DFT results

MACE-MPA-0 (machine-learned potential) gives VMgF6 in Cm, #8 a frequency of the highest optical mode at Γ in the computed cell of 673.6 cm⁻¹ and an energy difference ΔE with respect to the C2/m arrangement having 100% dissimilar-atom pairs of 77.04 meV/atom.
SevenNet-0 (machine-learned potential) gives In2NiIr2Ti3Si in Ama2, #40 a frequency of the highest optical mode at Γ in the computed cell of 253.2 cm⁻¹ and an energy relative to the ordered Amm2 structure of 60.70 meV/atom.
GAM gives CdMnHf2C in P4/mmm, #123 a frequency of the highest optical mode at Γ in the computed cell of 762.0 cm⁻¹.
PET-OMAD-S (machine-learned potential) gives K2TeI2Br2 in Amm2, #38 a frequency of the highest optical mode at Γ in the computed cell of 172.7 cm⁻¹ and an energy relative to the ordered Fmmm structure of 13.67 meV/atom.
PET-MAD-S 1.6 (machine-learned potential) gives Sn2CdPbSe4 in P2, #3 a frequency of the highest optical mode at Γ in the computed cell of 152.3 cm⁻¹ and an energy relative to the ordered I4/mmm structure of 1.760 meV/atom.
MACE-MPA-0 (machine-learned potential) predicts that Tl2Ag2SeS in Ima2 has a frequency of the highest optical mode at Γ in the computed cell of 186.6 cm⁻¹ and an energy relative to the ordered P4mm structure of 1.433 meV/atom.
SevenNet-l3i5 (machine-learned potential) gives PtTiO4 in Immm, #71 a frequency of the highest optical mode at Γ in the computed cell of 742.7 cm⁻¹ and an energy relative to the ordered P2/m structure of 22.89 meV/atom.
SevenNet-l3i5+D3(BJ) (machine-learned potential) gives GaScRbF7 in Imma, #74 a frequency of the highest optical mode at Γ in the computed cell of 568.2 cm⁻¹ and an energy relative to the ordered Amm2 structure of -10.34 meV/atom.
SevenNet-0 (machine-learned potential) gives HgLiRbKF6 in P4/nmm, #129 a frequency of the highest optical mode at Γ in the computed cell of 379.1 cm⁻¹ and an energy relative to the ordered F-43m structure of -1.325 meV/atom.
SevenNet-l3i5 (machine-learned potential) gives HfCdF6 in P-3, #147 a frequency of the highest optical mode at Γ in the computed cell of 679.6 cm⁻¹ and an energy relative to the ordered R-3 structure of 159.2 meV/atom.
PET-OMat-S (machine-learned potential) gives W2TiCr2N5 in P-6m2, #187 (P-6m2-type order, 10% pairs of dissimilar atoms) a frequency of the highest optical mode at Γ in the computed cell of 627.9 cm⁻¹ and an energy difference ΔE with respect to the P3m1 arrangement having 10% dissimilar-atom pairs of -0.082 meV/atom.
MACE-MPA-0 (machine-learned potential) gives CuAg2NTe4 in P-42c, #112 a frequency of the highest optical mode at Γ in the computed cell of 385.3 cm⁻¹ and an energy relative to the ordered I-4 structure of -1.455 meV/atom.